DFT results

crystal; case; method; remark; minimum Ru-Si distance from the solute [angstrom]; Bader partial charge of the Ru impurity atom [e]; Voronoi atomic volume of segregated Ru [Å³]
Ru substituting for Co at the coincidence interface of Si-terminated CoSi2(111) with β-Si3N4(0001); site of lowest segregation energy, one solute atom per 0.49 nm², near-coincidence match of 4:1 surface cells, in-plane rotation 0°, misfit accommodated by straining Si3N4 -1.2% and -1.2%; r2SCAN; an idealized interface, with no sites tried inside the Si3N4; 2.39; -1.10; 14.6